clean Si(001)-(2×1), reaction PH3(g) → PH2* + H* (dissociative adsorption) at neighbouring atoms of two dimers in one row (bare Si and bare Si), periodic surface cell, 2.36 nm² | HSE06-D3(BJ)//r2SCAN+rVV10 (remark: not checked against measurements; the path was followed in a higher electronic state) | E_rxn (product vs. separated reactants): -2.24 eV
elementary step RuCl(CO)* → Ru(CO)* + Cl* on the Ru/Si-terminated (110) surface of RuSi in the CsCl structure type | r2SCAN+rVV10//rev-vdW-DF2 (remark: this method puts whole depositions too far uphill) | reaction energy for separately adsorbed reactants and products: 0.90 eV